First-principles data

According to harmonic transition-state theory on rev-vdW-DF2, the reaction Ru(acac)2(CO)2* + H* → Ru(acac)(CO)2* + Hacac* on Ru(0001) precovered with 7.5 H per nm² (1.59 nm² cell, Hacac: acetylacetone (enol), acac: acetylacetonate) (remark: this method missed its lab check on clean surfaces' barriers; only an estimate, as no saddle converged; may be too fast, as any rise to the separated fragments isn't counted) has a base-10 logarithm of the per-site forward rate constant in s⁻¹ at 200 °C and unit coverages of 0.1, a base-10 logarithm of the per-site forward rate constant in s⁻¹ at 300 °C and unit coverages of 2.8 and a base-10 logarithm of the per-site forward rate constant in s⁻¹ at 400 °C and unit coverages of 4.8. At the harmonic transition-state theory on RPBE//rev-vdW-DF2 level, the reaction CCF3* → CCF2* + F* on Ir(100) shows a log10 kf(200 °C) in s⁻¹ of 0.9, a log10 kf(300 °C) in s⁻¹ of 3.1, a log10 kf(400 °C) in s⁻¹ of 4.6 and a log₁₀(k_−1/s⁻¹), reverse step, per site with θ = 1 for each reacting adsorbate, T = 300 °C of 6.6. At the harmonic transition-state theory on RPBE//rev-vdW-DF2 level, the surface reaction CF₂C(O)CC(CF₃)O_ads → CF₃C(O)CC(CF)O_ads + F_ads on single-crystal Rh(100) shows a log10 kf(200 °C) in s⁻¹ of 9.1, a log10 kf(300 °C) in s⁻¹ of 9.9, a log10 kf(400 °C) in s⁻¹ of 10.4 and a log₁₀(k_−1/s⁻¹), reverse step, per site with θ = 1 for each reacting adsorbate, T = 300 °C of 2.4.